compound & space group & system & expt. & theory & remark & result \\
\hline
MgHg2Se2Te & Imm2, orthorhombic & - & - & HSE06 & - & mean atomic volume 30.5 Å^3/atom \\
CdAl4P4Se & R3m, rhombohedral & - & - & PET-OMAD-S (machine-learned potential) & - & mean atomic volume 21.7 Å^3/atom \\
CaZr2SO8 & Cmmm, orthorhombic & - & - & r²SCAN & - & mean atomic volume 11.4 Å^3/atom \\
NbWCr2 & Fm-3m, cubic & on the lattice of VWCr2 & - & r²SCAN & - & density of states within about 0.2 eV of the Fermi energy 0.591 states/eV per atom; avg. Fermi velocity vF 5.546 10⁵ m/s; max. atomic spin moment ms 0.038 μ_B \\
CuGaSnTe4 & I-4 & - & - & GW (G0W0@HSE06) & - & calculated smallest valence-to-conduction band gap at the same k-point 1.337 eV \\
Mn2FeSn & F-43m & - & - & TM & - & density of states within about 0.2 eV of the Fermi energy 0.866 states/eV per atom; avg. Fermi velocity vF 2.587 10⁵ m/s; near-EF spin polarization -9.82 %; max. atomic spin moment ms 3.121 μ_B \\
L12 TiAl3 & Pm-3m & +0.5% uniaxial strain along [110] & - & revTPSS & - & mean atomic volume 15.4 Å^3/atom \\
AlB2N3 & Cm, monoclinic & -3% uniaxial strain along [100] & - & rev-vdW-DF2 & - & frequency of the lowest Γ-point optical mode (negative values denote imaginary frequencies) 145.7 cm-1; direction-averaged lattice contribution to the thermal conductivity at 300 K 192.1 W m-1 K-1; κl,avg (300 K, no isotope scattering) 201.4 W m-1 K-1 \\
Lu2Si2O7 & C2/m & -3% biaxial strain in the (100) plane & Lu2Si2O7 (C2/m): refractive index = 1.74 (Ce-doped) & HSE06+BSE & doubtful & exciton binding energy (lowest direct state) 1.011 eV; EX (lowest bright state) 5.404 eV; refractive index at λ = 589 nm from the Bethe–Salpeter equation 1.859 \\
Li2MgZrSe4 & P2/m, monoclinic & - & - & r²SCAN & without LO-TO splitting & highest optical phonon frequency at Γ 312 cm-1 \\
cubic perovskite CsHgF3 & Pm-3m & - & - & GW (G0W0@PBE) & - & calculated smallest valence-to-conduction band gap at the same k-point 4.766 eV \\
VPt & Pm-3m, cubic & on the lattice of VRu & - & OFR2 & doubtful & density of states within about 0.2 eV of the Fermi energy 1.543 states/eV per atom; avg. Fermi velocity vF 3.412 10⁵ m/s; near-EF spin polarization 41.99 % \\
BaPb2O3 & Immm, orthorhombic & - & - & PBEsol & without LO-TO splitting & highest optical phonon frequency at Γ 310 cm-1 \\
TiNbCu2Si4 & P4mm, tetragonal & - & - & optPBE-vdW & - & mean atomic volume 14.2 Å^3/atom \\
NbRhCo4 & F-43m, cubic & - & - & r²SCAN & doubtful & bulk modulus B0 223 GPa \\
Mg3Zn2Se5 & I-4m2, tetragonal & +2% uniaxial strain along [110] & - & MACE-MPA-0 (machine-learned potential) & - & mean atomic volume 25.9 Å^3/atom \\
TiRh4 & I4/mmm, tetragonal & - & - & MS-B86bl & - & mean atomic volume 14.1 Å^3/atom \\
CuV2Te4 & C2/m & - & - & HSE06 & - & mean atomic volume 23.5 Å^3/atom \\
NbV2Si6 & C222, orthorhombic & - & - & PBEsol & - & mean atomic volume 13.2 Å^3/atom \\
Nb7Ge & Pm-3, cubic & - & - & HSE06 & - & frequency of the lowest Γ-point optical mode (negative values denote imaginary frequencies) 120.0 cm-1 \\
Al3BAs4 & Amm2, orthorhombic & - & - & PBEsol & - & mean atomic volume 20.4 Å^3/atom \\
titanium monosilicide & Fm-3m, cubic & - & - & PBEsol & - & mean atomic volume 16.0 Å^3/atom \\
MgScZr2N & P4/mmm, tetragonal & - & - & PET-MAD-S 1.6 (machine-learned potential) & - & elastic stiffness coefficient c44 79.13 GPa; Poisson's ratio (Hill) 0.272; longitudinal wave speed cL in a polycrystal 6.569 km s⁻¹; S-wave velocity of the polycrystalline material 3.674 km s⁻¹; Debye characteristic temperature from elastic data 462.9 K \\
MgCa2S3 & Immm & - & - & TASK & - & calculated smallest valence-to-conduction band gap at the same k-point 4.502 eV \\